Computed values

At the RPBE-D3//r²SCAN+rVV10 level, 1,2,4-triazole adsorbed on amorphous Al2O3 with 7.2 OH per nm² (associative (non-dissociative) adsorption at 0.90 nm⁻²) (remark: not checked against measurements; one small patch, and a learned potential made the glass; the surface is metastable, as it has a lower form) shows an adsorption energy, defined as E(adsorbate/surface) − E(surface) − E(free adsorbate) of -1.36 eV.
According to ωB97M-V//r²SCAN+rVV10, EtOH adsorbed on Si(111), with one CH3 on each top Si atom (associative (non-dissociative) adsorption at 0.87 nm⁻²) (remark: not checked against measurements) has an adsorption energy, defined as E(adsorbate/surface) − E(surface) − E(free adsorbate) of -0.25 eV.
According to r²SCAN+rVV10//rev-vdW-DF2, CO adsorbed on Rh(111) precovered with 9.9 CO per nm² (1.01 nm² cell) (remark: the same calculation in rev-vdW-DF2 missed its lab check on clean surfaces; the slab's lower magnetic state isn't used) has an energy of adsorption (negative = exothermic) of -1.77 eV and a shift in adsorption energy vs. the clean surface (positive if weaker) of 0.53 eV.
According to RPBE//rev-vdW-DF2, adsorbed CH3I on Mo(321) (remark: the same calculation in rev-vdW-DF2 missed its lab check) has an energy of adsorption (negative = exothermic) of -0.67 eV and a ΔEf (vs. CH4(g), HI(g), H2(g)) of 0.07 eV.